{"compound": "Mo(110) with a (2×1) overlayer of 0.5 ML O in threefold hollow sites", "system": "reaction Ru(dmbd)(CO)3 → Ru(dmbd)(CO)2* + CO* (Ru(dmbd)(CO)3 = tricarbonyl(2,3-dimethylbutadiene)ruthenium), at a gas pressure of 10 Pa, in a 1.12 nm² simulation cell", "method": "transition-state theory on rev-vdW-DF2//r2SCAN+rVV10", "remark": "this method missed its lab check on sticking probabilities; the product is barely a minimum", "log10 of the reverse rate constant in s⁻¹ at 250 °C": 12.4}
{"compound": "diamond cubic Si", "space_group": "Fd-3m", "system": "interstitial B, charge 0, spin 1/2, about Cs symmetry, nucleus: Si with 4 Si at 2.35 to 2.36 Å, 5.61 Å from the atom with the most spin, mean of 2 alike", "method": "r2SCAN on HSE06 geometries", "remark": "this charge is never the stable one", "spin-up minus spin-down electron count in the atom's Voronoi cell [electrons]": 0.021}